At the r2SCAN molecular dynamics level, the recoil ejection of SiCl from the surface of H/Si(111) (initially one H atop each surface Si) with 7.8 × 10¹⁴ cm⁻² of the H replaced by Cl (recoil: 8.435 eV to whole SiCl, direction: outward normal, Si-Si bonds to surface: 3, depth of group's Si below highest atom: 2.06 Å, cell: 1.15 nm², temperature: 0 K, one trajectory) shows a kinetic energy of SiCl along the surface normal at t = 140.08 fs of 0.58 eV and a kinetic energy of SiCl along the surface normal at t = 181.07 fs of 0.45 eV.